Calculated properties

transition-state theory on rev-vdW-DF2//r2SCAN+rVV10 predicts that the reaction O-H* + ZnEt2 → O-ZnEt* + C2H6 (ZnEt2 = diethylzinc) at a full inhibitor layer of aniline (bound by aniline + OH* → C6H6N* + H2O; 4.2 per nm²) on amorphous HfO2 with 6.7 OH per nm² (1.19 nm² cell, gas at 10 Pa) (remark: not checked against measurements; one patch of a glass that a learned potential made; with estimated vibrations) has a base-10 logarithm of the per-site net rate in s⁻¹ at 150 °C, assuming no competing reactions of -12.7, a base-10 logarithm of the per-site net rate in s⁻¹ at 250 °C, assuming no competing reactions of -10.6 and a base-10 logarithm of the per-site net rate in s⁻¹ at 350 °C, assuming no competing reactions of -9.2.